ZrO2:Ba,W (6.25 and 6.25 cat%, respectively) in the monoclinic P21/c phase, cell and ions relaxed to zero stress, single Zr28Ba2W2O64 SQS cell by DFT (PBEsol) (remark: not checked against measurements) → ⟨ε∞⟩ 5.34
gaseous TiCp2Me2, name: bis(cyclopentadienyl)dimethyltitanium by ωB97M-V//ωB97X-D3(BJ) → C 2p character of the vertically ionized orbital 82 %, Ti 3d character of the vertically ionized orbital 13 %, rms radius of the hole orbital for vertical ionization 2.4 Å
random zinc-blende Ga0.75Al0.25As alloy by r2SCAN meta-GGA → average Bader charge of Al 2.10 e, average Bader charge of Ga 0.77 e, average Bader charge of As -1.11 e
bare Mo(110) surface, surface Mo atom (bonded to 10 Mo, and to N of the adsorbate; 0.1 Å above the adsorbate-free surface's top heavy atom) beside intact adsorbed SiMe3(NMe2), at a coverage of 0.89/nm² by r2SCAN ΔSCF on r2SCAN+rVV10 geometries (remark: its lab check passed, but had no case like this; at best metastable, as a reacted form is lower) → binding energy of the Mo 3d5/2 photoemission line (zero at the Fermi level, calibrated using one measured line) 227.80 eV, EB(Mo 3d5/2) − EB(substrate Mo 3d5/2) -0.09 eV, initial-state Mo 3d5/2 chemical shift referenced to the substrate signal 0.07 eV, ΔBE_final(Mo 3d5/2) vs. substrate peak -0.16 eV
migration of the H atom deeper into W at its (110) surface, 1.8 H/nm², most stable site at depth ≤ 2.15 Å → most stable site at 2.15–4.3 Å depth by r2SCAN+rVV10 on rescaled rev-vdW-DF2 geometries → effective barrier for the overall process, ZPE not included 0.39 eV
Cu3Ti-type Cu3Sn, crystal structure from r2SCAN, cell edges a, c, b in order of increasing length by r2SCAN + spin-orbit coupling → ballistic-limit conductance per cross-sectional area, current crossing the (111) plane 0.773 ×10¹⁵ S/m²
clean (10-10) surface of AlN, S atom (in SH; bonded to H, and to Al of the surface) of reacted H2S (split into SH (on Al) and H (on N)), at a coverage of 1.08/nm² by PBEsol ΔSCF on r2SCAN+rVV10 geometries (remark: its lab check passed, but had no case like this; other products may be lower) → binding energy Eb of the sulfur 2p3/2 level with respect to the vacuum level of the surface without adsorbates (calibrated to one measured line) 166.76 eV
H-covered diamond(100) at 2.0 H atoms/nm², starting from the clean (2×1) symmetric-dimer surface, removal of one surface atom as CH(g), surface unit cell of 1.01 nm² by r2SCAN+rVV10 (remark: not checked against measurements; an upper bound; its electronic state is in doubt; r2SCAN+rVV10's magnetism here may be an artefact) → lowest removal energy found among the sites, with any ligands supplied by the surface 10.11 eV
CH3C(CH2)NCCHN(a) → CH3C(CH)NCCHN(a) + H(a) on CoSi(100)-Co/Si by harmonic transition-state theory on RPBE//rev-vdW-DF2 → log10(kf/s⁻¹) at 200 °C 8.4, log10(kf/s⁻¹) at 300 °C 9.4, log10(kf/s⁻¹) at 400 °C 10.1, log10 of the reverse rate constant in s⁻¹ at 300 °C, per site at unit coverages 11.6
Si(100)-(2×1), with one NH2 and one H on each dimer, and every NH2 on the same side of the row, reaction N-H* + Si2Cl6 → N-Si(SiCl3)Cl2* + HCl (first ligand exchange; SiCl3 = trichlorosilyl), 1.18 nm² cell by r2SCAN+rVV10 (remark: its k-points omit Γ, so the gap may be too wide) → post-reaction slab LUMO (vs. vacuum, any volatile product removed) -3.43 eV
amorphous 1:3:2 indium-gallium-zinc oxide, O atom (neighbours Ga at 1.91 Å (which has 4 O), Ga at 1.95 Å (4 O), Zn at 2.01 Å (4 O), In at 2.29 Å (5 O); 2.62 Å from the defect) at an O vacancy (charge 0; the missing O was bonded to 2 In, 1 Ga and 1 Zn; nearest metals In at 1.4 Å, Ga at 1.6 Å, In at 2.5 Å, Zn at 2.6 Å and Ga at 3.7 Å) by LAK with a full core hole on r2SCAN geometries (remark: such values missed their lab check; a learned potential made the glass) → O K-edge XAS onset shift vs. the same atom in the defect-free structure -0.45 eV, O K-edge absorption centroid shift relative to the same atom without the defect -0.17 eV
PSG with a 1:8 P:Si atomic ratio (modeled as Si32P4O74), one Cl2 molecule, single-cell bottleneck in a ring containing 9 silicon and 9 oxygen atoms, center-to-nearest-atom distance 1.74 Å in the pristine glass, closest approach 2.64 Å between Cl and O by rev-vdW-DF2 on r2SCAN+rVV10 geometries (remark: not checked against measurements; the glass is a bond-switching model) → Ea for permeation (highest transition state on the easiest route through the glass vs. the free gas) 1.40 eV, overall diffusion barrier along the optimal minimum-energy path (MEP) through the glass, referenced to the lowest-energy site 1.72 eV
removal of one chlorine atom from an isolated SnCl3(NC4H8) molecule to leave SnCl2(NC4H8), ligand: pyrrolidino by ωB97M-V//ωB97X-D3(BJ) (remark: not checked against measurements) → ΔE_diss(0 K) 3.17 eV
Zr2Ga3 [Fdd2], r2SCAN structure, axes c < a < b by r2SCAN meta-GGA → ballistic-limit conductance per cross-sectional area, current crossing the (111) plane 0.435 ×10¹⁵ S/m²
bare Cu(100), ordered monolayer of the phosphonic acid C4H11O3P (R-PO(OH)2 → RPO3H* + ½ H2, R = butyl), 5.26 molecules per nm², 2 per cell by optB88-vdW on rev-vdW-DF2 geometries (remark: not checked against measurements; a proton has passed between the heads, so the equation gives their average form) → ΔE_rxn per molecule (vs uncoated surface + gas, negative if favourable) -2.23 eV
amorphous In-Zn oxide (In:Zn = 2:1), In atom (neighbours O at 2.04, 2.11, 2.21 and 2.36 Å; H at 1.82 Å; nearest metal Zn at 3.10 Å; 1.82 Å from the defect) at interstitial H (charge -1; as H on metal; nearest metals In at 1.8 Å, In at 2.1 Å, In at 2.7 Å, Zn at 3.1 Å and Zn at 3.4 Å) by HSE06 ΔSCF on r2SCAN geometries (remark: not checked against measurements; a learned potential made the glass; usually not the lowest form at this charge; without the cell's charged background, about 0.2 eV higher per unit of positive charge) → In 3d binding energy relative to the average for indium in the defect-free film 0.28 eV
adsorbed AsH3 on the distorted bare c-TaN(100) surface, non-dissociative adsorption, θ = 0.65 nm⁻² by RPBE (remark: the same calculation in r2SCAN+rVV10 missed its lab check; the thin slab distorts; the surface is metastable, as it has a lower form; at best metastable, as a reacted form is lower in r2SCAN+rVV10) → binding energy to the surface (negative if bound) -0.16 eV
L10 PtCd by r2SCAN meta-GGA (remark: not checked against measurements) → SF, summed over both spins 27.1 Å⁻², average Fermi velocity 12.2 ×10⁵ m/s, electronic density of states at the Fermi energy, N(EF) 0.261 states/(eV atom)
pristine Ru(0001), reaction [C2H3O2]* + Hf(NEtMe)4 → NEtMe* + [C2H3O2]Hf(NEtMe)3* (Hf(NEtMe)4 = tetrakis(ethylmethylamido)hafnium) at a full inhibitor layer of acetic acid (bound by AcOH → C2H3O2* + ½ H2; 7.6 per nm²), surface cell area 1.57 nm², p = 10 Pa by transition-state theory on rev-vdW-DF2//r2SCAN+rVV10 (remark: not checked against measurements; a surface atom is drawn up, over an unknown barrier; from a constrained structure, not a true saddle; with estimated vibrations) → log10 k_fwd (k_fwd in s⁻¹, adsorbed reactant) at 250 °C -54.0
titanium carbide (TiC) [Fm-3m, #225], gold replacing titanium (Au_Ti), rich conditions defined by equilibrium with the elemental solids or by vacancy formation energies falling to zero, other intermetallic or compound phases disregarded by optB86b-vdW on r2SCAN geometries (remark: not checked against measurements) → E_sol(Au), Ti-rich, μ_Au = E_bulk(Au) 5.92 eV, E_sol(Au), C-rich, μ_Au = E_bulk(Au) 5.06 eV
hydroxylated wurtzite ZnO(0001), with 5.6 bridging OH per nm², butanethiol adsorbed, 1.08 nm² cell by optB88-vdW//r2SCAN+rVV10 (remark: not checked against measurements; includes a rearrangement of the surface; the polar slab has an unscreened field) → adsorption energy for molecular (undissociated) adsorption, negative if favourable -0.86 eV
non-crystalline InGaZnO4 formed by cooling at 270 kelvin per picosecond, Zn atom (bonded to 4 O; to 5 O without the defect; 2.36 Å from the defect) at an O vacancy (charge +2; the missing O was bonded to 2 In and 2 Zn; nearest metals In at 2.4 Å, Zn at 2.4 Å, In at 2.4 Å, Zn at 2.5 Å and Zn at 3.2 Å) by r2SCAN meta-GGA (remark: such values missed their lab check; a learned potential made the glass) → QCC C_Q for Zn-67 20.2 MHz, EFG asymmetry parameter η 0.39
a-Si3N4 with 4.3 NH2/nm² and 4.3 NH/nm², reaction N-H* + HfCl4 → N-HfCl3* + HCl at a full inhibitor layer of butyltrihydroxysilane (bound by Si(nBu)(OH)3 + NH2* → SiC4H11O3* + NH3; 3.4 per nm²), less one molecule per cell,, 1.16 nm² surface unit cell by optB88-vdW//r2SCAN+rVV10 (remark: not checked against measurements; its edge-sharing tetrahedra may be unusually reactive; one patch of a glass that a learned potential made; the reference layer relaxed to a lower form; the slab has a lower form) → final-state energy with products adsorbed, relative to reactants at infinite separation -0.06 eV
an isolated pair of neutral Ge and Rh atoms, lowest electronic state found, spin-unrestricted by scalar-relativistic LDA (remark: unlike r2SCAN's) → excess of α over β electrons at an interatomic distance of 0.5 Å 1, excess of α over β electrons at an interatomic distance of 0.9 Å 1, excess of α over β electrons at an interatomic distance of 1 Å 1
La-Ni-Sn compound LaNiSn2 [Cmcm, #63], crystal structure from r2SCAN, cell edges a, c, b in order of increasing length by HSE06 hybrid DFT → (ρ₀λ)_a, constant mean free path 16.8 ×10⁻¹⁶ Ω m², ρ₀λ product along b (constant mean free path approximation) 22.6 ×10⁻¹⁶ Ω m², ρ₀λ product along c (constant mean free path approximation) 15.7 ×10⁻¹⁶ Ω m², resistivity scaling figure of merit ρλ (constant-λ approximation, from orientation-averaged σ) 17.9 ×10⁻¹⁶ Ω m²
gas-phase reaction Ru(MeCp)2 → Ru(MeCp) + MeCp by ωB97M-V//PBE0-D3(BJ) (remark: not checked against measurements; unsure, as CCSD(T) disagrees) → reaction enthalpy for bond cleavage at 298 K 570.1 kJ/mol, ΔGr at 298 K and 1 bar 501 kJ/mol, ΔGr at 500 K and 1 bar 453 kJ/mol, ΔGr at 700 K and 1 bar 406 kJ/mol
surface-bound NO on the Ni-terminated (100) plane of delta-phase Ni2Si (unit-cell axes b < a < c), 1.05 nm² surface supercell by optB88-vdW//rev-vdW-DF2 (remark: not checked against measurements; the surface itself rearranges; at best metastable in rev-vdW-DF2) → mean adsorption energy per adsorbate at 15.3 per nm² (negative values mean binding) -1.26 eV
Rh5B4 [P63/mmc], r2SCAN structure by PBEsol + Boltzmann transport with a constant relaxation time (remark: the same calculation in r2SCAN missed its lab check on Hall coefficients for a constant mean free path; a component's sign depends on the scattering that is assumed) → initial slope dρ_H/dB of the ordinary Hall resistivity for B ∥ a at 295 K (negative if electron-like) 4.75 ×10⁻¹⁰ m³/C, ordinary Hall resistivity per unit field ρH/B at 295 K for weak B along c (negative for electron-like conduction) -0.810 ×10⁻¹⁰ m³/C, 295 K ordinary Hall coeff. (low field, avg. over directions, − for electrons, + for holes) 2.90 ×10⁻¹⁰ m³/C
single Na atom on suspended single-layer GaS with one V_S in the top face by RPBE on r2SCAN+rVV10 geometries (remark: not checked against measurements) → ΔE‡ for downward passage through the sheet, relative to the landing site on the upper face 3.02 eV, through-sheet diffusion barrier from below, starting at the landing site 3.19 eV
gas-phase dissociation HfCp2H → HfCpH + Cp by r2SCAN-D4//ωB97X-D3(BJ) (remark: not checked against measurements; a ground state's spin is unsure; a structure keeps a stray imaginary mode) → ΔE_diss(0 K) 4.82 eV
an isolated pair of neutral F and Hf atoms, lowest electronic state found, relative to the separate atoms by scalar-relativistic PBE0 (remark: not checked against measurements) → interatomic potential at 0.5 Å 939.2 eV, interatomic potential at 0.6 Å 509.9 eV, interatomic potential at 0.7 Å 282.4 eV
thermal ALD of NiSi on Ni/Si-terminated NiSi(111) from NiCp(NO), then SiH3Cl, doses: 10 Pa for 2 s then 100 Pa for 10 s, with 5 s purges by a mean-field microkinetic model on optB88-vdW//rev-vdW-DF2 (worse than guessing on published processes) (remark: this model missed its lab check; the model has no sink for the precursor's carbon, so any that stays limits growth; some by-products' volatility is assumed; saturation is unsure, as dense layers rebuild the surface; no growth of NiSi, with solid SiO2 favoured; that may be false, as this functional puts deposition too far uphill; not yet steady) → net GPC (Ni, 400 °C) 0.00 atoms/nm², net GPC (Si, 400 °C) 0.00 atoms/nm²